DFT results

1. FeAl6Ge2(10-10) surface (space group P-62m, #189), 5.8 Å thick: v2-sregTM theoretical energy gap 0.00 eV
2. Ta2Co2Al (space group P4/mbm, #127): r2SCAN+rVV10 theoretical energy gap 0.00 eV
3. NiAu2Zn, (110) surface slab, thickness of about 8 Å, with substitution of the outermost Au by Cu: TM theoretical energy gap 0.00 eV
4. Ba4GeBr4(001) surface (space group C2/m, #12), 10.0 Å thick: HSE theoretical energy gap 1.06 eV
5. SrAu2ZnSn(100) surface (space group I-4m2, #119), 8.8 Å thick: GGA-PBEsol theoretical energy gap 0.00 eV
6. GdNi4As2 (space group P42/mnm): GGA-PBEsol theoretical energy gap 0.00 eV
7. YWB4 (space group Pbam, #55): N12-SX (remark: doubtful: the k-points may have missed a band edge, or a crossing of bands) theoretical energy gap 0.52 eV
8. Mg4SnTe2Se3 (space group Cm, #8): PBEsol0 theoretical energy gap 2.98 eV
9. Fe7Co(11-20) surface (space group P-6m2, #187), 3.6 Å thick: DFT-LDA theoretical energy gap 0.00 eV
10. WCo3, (100) surface slab, t_film ≈ 8 Å, surface ∥ parent {0001}_hex, Cu replacing the outermost Co: HISS theoretical energy gap 0.00 eV
11. LaRuCo2(11-20) surface (space group R3m, #160), 4.1 Å thick: AM05 theoretical energy gap 0.00 eV
12. Ta5Cu(110) surface (space group C2/m, #12), 12.8 Å thick: HSE12s theoretical energy gap 0.00 eV